Calculated properties

PBE gives Mn (space group Im-3m) (remark: not the ground state) a DOS within ~0.2 eV of E$_{F}$ of 2.065 states/eV per atom, a ⟨v$_{F}$⟩ of 2.571 10⁵ m/s, a spin polarisation of the electronic states near the Fermi level of 55.95 %, a Voigt–Reuss–Hill shear modulus of 57.45 GPa, a Hill Young's modulus E$_{H}$ of 159.7 GPa and an elastic modulus C$_{11}$ of 258.0 GPa. Experimentally, Mn (α, I-43m) has a shear modulus of 79.5 GPa and a Young's modulus of 198 GPa.